Ru2FeSi [P4/mmm] | DFT-r2SCAN | magnetic moment: 0.0 Bohr magnetons per atom
Rb2AuH [Cmcm] | r2SCAN+rVV10 | mean Bader basin volume V_Bader of Rb: 31.7 Å³ | mean Bader basin volume V_Bader of Au: 38.5 Å³ | mean Bader basin volume V_Bader of H: 25.2 Å³
PdIrFe2 [P4/mmm, no. 123] | DFT-r2SCAN | principal component of the electric field gradient at the iron site: 0.36 ×10²¹ V/m² | Fe quadrupolar asymmetry parameter η_Q: 0.00 | principal component of the electric field gradient at the palladium site: 3.33 ×10²¹ V/m² | Pd quadrupolar asymmetry parameter η_Q: 0.00 | magnitude of the Pd quadrupole coupling constant: 53.1 MHz | highest Pd NQR frequency: 15.9 MHz
Ga5PdSc3 [P-62m, no. 189] | DFT-r2SCAN | Ga–Ga nearest-neighbor distance: 2.55 Å | nearest-neighbour bond length d(Pd–Ga): 2.62 Å | nearest-neighbour bond length d(Sc–Pd): 2.81 Å
VW6Mo [Cmmm] | DFT-r2SCAN | mean Bader basin volume V_Bader of V: 10.1 Å³ | mean Bader basin volume V_Bader of W: 16.6 Å³ | mean Bader basin volume V_Bader of Mo: 14.9 Å³
C4H2O4Pb [P21/c] | r2SCAN+rVV10 | calculated lowest direct bandgap including spin-orbit interaction: 3.34 eV
CrK3Rb3Br8 [C2/m, no. 12] | r2SCAN+U+rVV10 | mean Bader basin volume V_Bader of Rb: 28.8 Å³ | mean Bader basin volume V_Bader of K: 22.0 Å³ | mean Bader basin volume V_Bader of Cr: 13.5 Å³ | mean Bader basin volume V_Bader of Br: 43.3 Å³
InMgSr [Pnma, no. 62] | DFT-r2SCAN | small-sphere absorption in water over the 400–700 nm range: 20 μm²/μm³ | small-sphere absorption in water over the 700–1350 nm range: 5.5 μm²/μm³
MnH10As4O16 [P-1, no. 2] | r2SCAN+U+rVV10 shifted to the HSE06 gap | refractive index in the long-wavelength limit: 1.64 | optical permittivity ε_opt: 2.69 | refractive index at 589 nm: 1.66 | Δn (long-wavelength limit): 0.076 | 589 nm birefringence: 0.079 | V-number: 52
Pd3Ni [I4/mmm, no. 139] | DFT-r2SCAN | R(450 nm): 65 % | R(550 nm): 69 % | R(633 nm): 74 % | R(650 nm): 74 %
NdPr2Na3Se6 [C2/m, no. 12] | DFT-HSE06 (remark: 4f levels left out) | calculated VBM–CBM gap: 2.5 eV
Al2LaBa2As4 [C2/m, no. 12] | r2SCAN+rVV10 | real part of the dielectric function at 633 nm: 10 | imaginary part of the dielectric function at 633 nm: 4.6
Ni2UP2 [I4/mmm, no. 139] | DFT-r2SCAN | interband imaginary permittivity ε″ at 0.5 eV: 65 | interband imaginary permittivity ε″ at 0.75 eV: 46 | interband imaginary permittivity ε″ at 1 eV: 42 | interband imaginary permittivity ε″ at 1.25 eV: 33 | interband imaginary permittivity ε″ at 1.5 eV: 26 | interband imaginary permittivity ε″ at 2 eV: 19
Ga2Ir2LaSr [P-3m1, no. 164] | DFT-r2SCAN | width of the photon-energy range with hyperbolic dispersion: 0.00 eV | interband ε_2 averaged over 800–2500 nm: 29
Cr2SbTe6 [P-31m, no. 162] | r2SCAN+rVV10 | size of the spin moment per chromium atom with spin-orbit interaction included: 3.15 μ_B | size of the spin moment per tellurium atom with spin-orbit interaction included: 0.15 μ_B
Ni3As2 [Ibam] | DFT-r2SCAN (remark: metallic, and in good metals electrons carry most of the heat) | Pugh's ductility index (B/G): 2.51 | longitudinal acoustic velocity: 5.23 km/s | shear-wave speed c_s: 2.67 km/s | average sound speed v_avg: 2.99 km/s | T_Debye: 376 K | minimum phonon thermal conductivity: 1.1 W/mK
CeCm4O10 [I4/mmm] | DFT-r2SCAN | cerium site moment: 0.07 μ_B
Pd2PtBi4 [R-3m] | DFT-r2SCAN | real part of the dielectric function at 633 nm: -14 | imaginary part of the dielectric function at 633 nm: 18
CuNiV2 [P4/mmm, no. 123] | DFT-r2SCAN | lightness (L*): 78 | a* (CIELAB colour): 5 | b*: -4 | C* (CIELAB color): 6
IrLa2 [Pnma, no. 62] | DFT-r2SCAN | small-sphere absorption in water over the 400–700 nm range: 14 μm²/μm³ | small-sphere absorption in water over the 700–1350 nm range: 6.7 μm²/μm³
Pd2HfSb [P4/mmm] | DFT-r2SCAN | occupation n_4d per Pd atom: 9.3 | centroid of the occupied Pd 4d PDOS (E_F = 0): -3.74 eV | occupation n_5d per Hf atom: 2.8 | centroid of the occupied Hf 5d PDOS (E_F = 0): -3.22 eV | occupation n_5s per Sb atom: 1.7 | centroid of the occupied Sb 5s PDOS (E_F = 0): -9.54 eV
Sc2Co2AgZn5 [P4/mbm] | DFT-r2SCAN | volume per atom: 15 Å³ per atom
PdLaCa2Ba [P4/mmm, no. 123] | DFT-r2SCAN | nearest-neighbour bond length d(La–Pd): 2.81 Å | nearest-neighbour bond length d(Ca–Pd): 2.97 Å | nearest-neighbour bond length d(Ba–Ca): 4.09 Å
La2ScRh4P3 [P-4m2] | DFT-r2SCAN | small-sphere absorption in water over the 400–700 nm range: 10 μm²/μm³ | small-sphere absorption in water over the 700–1350 nm range: 5.3 μm²/μm³